Computed values

Formula & Space group & Case & Functional & Maximum host-atom displacement Δr_max [Å] \\
\hline
NbTi₃O₈ & Cmmm & neutral H at an interstitial site, 24-atom cell & r²SCAN & 0.233 \\